DFT results

We ran PBE+rVV10L on the (001) face of ferrite (Fe) (21.3 Å thick layer) and found that its net magnetization is 2.37 μ_B/atom.
We ran PBEsol on the (001) face of YbSi (space group Cmcm, no. 63) (5.8 Å thick layer) and found that its workfunction is 3.47 eV.